formula, system, functional, remark, activation barrier from the adsorbed reactant [eV], energy of the transition state relative to the gas-phase reactant [eV], "energy of the transition state less that on the clean surface, both relative to the gas [eV]"
reaction Ru(C2H5)Cp(CO)2* → Ru(cyclo[CCHCHCHCH])(C2H5)(CO)2* + H* on Ru(0001) precovered with 7.5 NH per nm², A = 1.59 nm², r2SCAN+rVV10//rev-vdW-DF2, the same calculation in rev-vdW-DF2 missed its lab check on clean surfaces' barriers; the layer has a lower arrangement that the search missed, 0.44, -2.09, 1.08